{"formula": "aqueous half-reaction [VO2(OH)2]⁻ + H2O + H⁺ + e⁻ ⇌ [VO(OH)3(H2O)]⁻", "xc": "r2SCAN-D4/SMD//B3LYP-D4 with 12 explicit outer waters", "remark": "the method's mean absolute error on like measurements is 0.30 V", "E° vs SHE [V]": -0.06}
{"formula": "aqueous half-reaction [Fe(C4H4O6)(H2O)4]⁺ + e⁻ ⇌ [Fe(C4H4O6)(H2O)3] + H2O", "case": "ligand, in any protonation state: L-tartrate", "xc": "ωB97M-V/C-PCM//B3LYP-D4 with no outer waters and a literature proton hydration energy", "remark": "the same calculation in ωB97M-V/SMD missed its lab check", "E° vs SHE [V]": 1.25}
{"formula": "aqueous half-reaction [CrO2F4]²⁻ + 3 H⁺ + 3 e⁻ ⇌ [CrF4(OH)(H2O)]²⁻", "xc": "r2SCAN-D4/SMD//B3LYP-D4 with no outer waters", "remark": "the same calculation in ωB97M-V/SMD missed its lab check; the method's mean absolute error on like measurements is 0.26 V", "E° vs SHE [V]": 1.14}
{"formula": "1e⁻ reduction of aqueous [Ru(C6H4O2)(H2O)4]⁺", "case": "ligand, in any protonation state: catecholate", "xc": "LC-ωPBE-D3(BJ)/SMD//B3LYP-D4 with no outer waters and a literature proton hydration energy", "remark": "the same calculation in ωB97M-V/SMD missed its lab check; the method's mean absolute error on like measurements is 0.44 V", "E° vs SHE [V]": -0.32}
{"formula": "the aqueous half-reaction [AuCl2(H2O)2]⁺ + 2 e⁻ ⇌ [AuCl2]⁻ + 2 H2O", "xc": "ωB97M-V/SMD//B3LYP-D4 with no outer waters and a literature proton hydration energy", "remark": "this method missed its lab check; the method's mean absolute error on like measurements is 0.49 V", "E° vs SHE [V]": 1.84}
{"formula": "the aqueous half-reaction [Co(NH3)(H2O)5]³⁺ + e⁻ ⇌ [Co(NH3)(H2O)5]²⁺", "xc": "ωB97M-V/SMD//B3LYP-D4 with 12 explicit outer waters", "remark": "the method's mean absolute error on like measurements is 0.19 V", "E° vs SHE [V]": 1.64}
{"formula": "aqueous half-reaction [Cr(OH)(H2O)5]²⁺ + e⁻ ⇌ [Cr(OH)(H2O)4]⁺ + H2O", "xc": "ωB97M-V/SMD//B3LYP-D4 with 12 explicit outer waters", "remark": "the method's mean absolute error on like measurements is 0.19 V", "E° vs SHE [V]": -0.63}
{"formula": "aqueous half-reaction [FeCl3(H2O)3] + e⁻ ⇌ [FeCl3(H2O)3]⁻", "xc": "ωB97M-V/SMD//B3LYP-D4 with 12 explicit outer waters", "remark": "the method's mean absolute error on like measurements is 0.19 V", "E° vs SHE [V]": 0.90}
{"formula": "aqueous half-reaction [Mn(OH)(H2O)5]²⁺ + H⁺ + e⁻ ⇌ [Mn(H2O)6]²⁺", "xc": "ωB97M-V/SMD//B3LYP-D4 with 12 explicit outer waters", "remark": "the method's mean absolute error on like measurements is 0.19 V; a structure keeps a stray imaginary mode", "E° vs SHE [V]": 1.49}
{"formula": "1e⁻ reduction of aqueous [Ti(OH)3(H2O)3]⁺", "xc": "PBE0-D3(BJ)/SMD//B3LYP-D4 with 12 explicit outer waters", "remark": "the method's mean absolute error on like measurements is 0.19 V", "E° vs SHE [V]": -0.50}
{"formula": "aqueous half-reaction [VOCl2(OH)(H2O)2] + e⁻ ⇌ [VOCl2(OH)(H2O)]⁻ + H2O", "xc": "ωB97M-V/SMD//B3LYP-D4 with 12 explicit outer waters", "remark": "the method's mean absolute error on like measurements is 0.19 V; a species may have a lower form", "E° vs SHE [V]": 1.17}
{"formula": "aqueous half-reaction [Cu(CO3)(H2O)4] + e⁻ ⇌ [Cu(CO3)(H2O)2]⁻ + 2 H2O", "case": "ligand, in any protonation state: carbonate", "xc": "PBE0-D3(BJ)/SMD//B3LYP-D4 with no outer waters and a literature proton hydration energy", "remark": "the same calculation in ωB97M-V/SMD missed its lab check; the method's mean absolute error on like measurements is 0.38 V", "E° vs SHE [V]": -0.03}
{"formula": "the aqueous half-reaction [Ce(C2O4)(H2O)6]²⁺ + e⁻ ⇌ [Ce(C2O4)(H2O)6]⁺", "case": "ligand, in any protonation state: oxalate", "xc": "r2SCAN-D4/SMD//B3LYP-D4 with 12 explicit outer waters", "remark": "the method's mean absolute error on like measurements is 0.30 V; Ce's f orbital was held fixed, which can move it by several kJ/mol", "E° vs SHE [V]": 0.64}
{"formula": "aqueous half-reaction [Cu(C3H2O4)2(H2O)]²⁻ + e⁻ ⇌ [Cu(C3H2O4)2(H2O)]³⁻", "case": "ligand, in any protonation state: malonate", "xc": "ωB97M-V/C-PCM//B3LYP-D4 with no outer waters and a literature proton hydration energy", "remark": "the same calculation in ωB97M-V/SMD missed its lab check", "E° vs SHE [V]": -0.62}
{"formula": "the aqueous half-reaction [RuF3(OH)(H2O)2] + e⁻ ⇌ [RuF3(OH)(H2O)2]⁻", "xc": "ωB97M-V/SMD//B3LYP-D4 with 12 explicit outer waters", "remark": "the method's mean absolute error on like measurements is 0.19 V", "E° vs SHE [V]": 0.88}
{"formula": "the aqueous half-reaction [RuO3(OH)(H2O)] + e⁻ ⇌ [RuO3(OH)(H2O)]⁻", "xc": "ωB97M-V/C-PCM//B3LYP-D4 with no outer waters and a literature proton hydration energy", "remark": "the same calculation in ωB97M-V/SMD missed its lab check", "E° vs SHE [V]": 1.44}